Calculated properties

- Y₄BS₃ in Cmmm: DFT-r2SCAN density of electronic states g(E) within roughly 0.4 eV on either side of the Fermi level 0.264 states/eV per atom, Voigt–Reuss–Hill shear modulus 63.69 GPa, VRH Young's modulus 154.8 GPa, VRH Poisson's ratio 0.215, longitudinal acoustic velocity (polycrystalline average) 6.191 km/s, S-wave velocity of the polycrystalline material 3.729 km/s
- VCr3 in P4/mmm, neutral Cr-on-V antisite, 32-atom cell: DFT-HSE06 density of electronic states g(E) within roughly 0.4 eV on either side of the Fermi level 0.432 states/eV per atom
- SrCoNiP₂ in I4̄m2, neutral antisite P on the Ni sublattice (P_Ni), supercell of 25 atoms: DFT-HSE06 density of electronic states g(E) within roughly 0.4 eV on either side of the Fermi level 0.314 states/eV per atom, spin polarization near the Fermi level 10.16 %, total spin magnetic moment of the cell 8.004 μB, maximum local spin moment 1.480 μB
- Ti₃B₄ in Immm, Br replacing B (Br_B) (3-fold site), Br doping level: 25%: r²SCAN+rVV10 density of electronic states g(E) within roughly 0.4 eV on either side of the Fermi level 0.347 states/eV per atom
- Mg₂Sc₆CO in Fm3̄m: DFT-HSE06 density of electronic states g(E) within roughly 0.4 eV on either side of the Fermi level 0.547 states/eV per atom
- Ca₂PtPd in P4/mmm, Ag replacing Pd (Ag_Pd), on 1 of 8 sublattice sites: LDA (VWN) density of electronic states g(E) within roughly 0.4 eV on either side of the Fermi level 0.289 states/eV per atom
- Mg₃IrZn₈ in P3m1: DFT-PBEsol density of electronic states g(E) within roughly 0.4 eV on either side of the Fermi level 0.267 states/eV per atom
- Rh₃Al₄ in R3̄m: DFT-r2SCAN density of electronic states g(E) within roughly 0.4 eV on either side of the Fermi level 0.404 states/eV per atom
- MgYSn₂ in I4̄2m, neutral Sn vacancy (V_Sn) (10-fold site), supercell of 32 atoms: DFT (LDA) density of electronic states g(E) within roughly 0.4 eV on either side of the Fermi level 0.381 states/eV per atom
- Sn₅SiGe₆ in P1, Bi replacing Sn (Bi_Sn) (next to 3 Ge and 1 Sn), on 1 of 10 sublattice sites: HSE12s density of electronic states g(E) within roughly 0.4 eV on either side of the Fermi level 0.147 states/eV per atom
- NiAg₈ in I4/mmm: rMS-RPBEl density of electronic states g(E) within roughly 0.4 eV on either side of the Fermi level 0.442 states/eV per atom
- IrRh₂Co₅ in C222₁: DFT-PBEsol density of electronic states g(E) within roughly 0.4 eV on either side of the Fermi level 1.500 states/eV per atom, spin polarization near the Fermi level -15.04 %, maximum local spin moment 1.486 μB, energy of mixing ΔE_mix (reference states: Rh₃Co₅ and Ir₃Co₅, both in space group I4̄m2) -2.398 meV/atom